| Formula | System | Functional | Remark | Core-level Rh 3d5/2 binding energy (from the Fermi level, calibrated to one measured line) [eV] | Core-level Rh 3d5/2 binding-energy shift (relative to the substrate's own line) [eV] |
|---|---|---|---|---|---|
| clean Rh(111) | surface Rh atom (bonded to 9 Rh, and to O of the adsorbate; 0.1 Å above the adsorbate-free surface's top heavy atom) beside reacted WOCl4 (split into Cl2OW (on Rh) and 2 × Cl (on Rh)), at a coverage of 1.01/nm² | PBEsol ΔSCF on r2SCAN+rVV10 geometries | its lab check passed, but had no case like this; other products may be lower | 306.90 | -0.32 |